We ran G0W0@ωB97X-D3(BJ)//ωB97X-D3(BJ) on gaseous SnF3Br (name: bromotrifluorotin) (remark: not checked against measurements) and found that its binding energy of occupied level 2 counted down from the HOMO, degenerate levels counted once is 14.1 eV, its binding energy of occupied level 3 counted down from the HOMO, degenerate levels counted once is 15.4 eV, its binding energy of occupied level 4 counted down from the HOMO, degenerate levels counted once is 16.2 eV, its binding energy of occupied level 5 counted down from the HOMO, degenerate levels counted once is 16.6 eV, its binding energy of occupied level 6 counted down from the HOMO, degenerate levels counted once is 19.0 eV and its binding energy of occupied level 7 counted down from the HOMO, degenerate levels counted once is 25.8 eV.
We ran G0W0@ωB97X-D3(BJ)//ωB97X-D3(BJ) on gaseous Sb(NH2)3 (name: triamidoantimony) (remark: not checked against measurements) and found that its binding energy of occupied level 2 counted down from the HOMO, degenerate levels counted once is 9.2 eV, its binding energy of occupied level 3 counted down from the HOMO, degenerate levels counted once is 10.5 eV, its binding energy of occupied level 4 counted down from the HOMO, degenerate levels counted once is 11.1 eV, its binding energy of occupied level 5 counted down from the HOMO, degenerate levels counted once is 12.7 eV, its binding energy of occupied level 6 counted down from the HOMO, degenerate levels counted once is 13.6 eV and its binding energy of occupied level 7 counted down from the HOMO, degenerate levels counted once is 15.9 eV.
We ran G0W0@ωB97X-D3(BJ)//ωB97X-D3(BJ) on gaseous AlMe3 (name: trimethylaluminium (TMA)) (remark: not checked against measurements) and found that its binding energy of occupied level 2 counted down from the HOMO, degenerate levels counted once is 13.3 eV, its binding energy of occupied level 3 counted down from the HOMO, degenerate levels counted once is 13.5 eV, its binding energy of occupied level 4 counted down from the HOMO, degenerate levels counted once is 13.9 eV and its binding energy of occupied level 5 counted down from the HOMO, degenerate levels counted once is 21.8 eV.
We ran G0W0@ωB97X-D3(BJ)//ωB97X-D3(BJ) on gaseous SnCp2 (name: bis(cyclopentadienyl)tin) (remark: not checked against measurements) and found that its binding energy of occupied level 2 counted down from the HOMO, degenerate levels counted once is 9.2 eV, its binding energy of occupied level 3 counted down from the HOMO, degenerate levels counted once is 9.2 eV, its binding energy of occupied level 4 counted down from the HOMO, degenerate levels counted once is 12.8 eV, its binding energy of occupied level 5 counted down from the HOMO, degenerate levels counted once is 13.2 eV, its binding energy of occupied level 6 counted down from the HOMO, degenerate levels counted once is 13.3 eV and its binding energy of occupied level 7 counted down from the HOMO, degenerate levels counted once is 13.5 eV.